ferroelectric LiNbO3 (space group No. 161), Mn on the Li site; HSE06 (remark: this charge state isn't settled); d_min(Mn–O), q = +3: 1.90 Å; off-centre displacement of the Mn atom at charge +3: 0.25 Å; d_min(Mn–O), q = +2: 1.94 Å; off-centre displacement of the Mn atom at charge +2: 0.16 Å; d_min(Mn–O), q = +1: 2.09 Å; off-centre displacement of the Mn atom at charge +1: 0.04 Å
cubic SrTiO3, Mn on the Sr site; HSE06; d_min(Mn–O), q = 0: 2.18 Å; off-centre displacement of the Mn atom at charge 0: 0.75 Å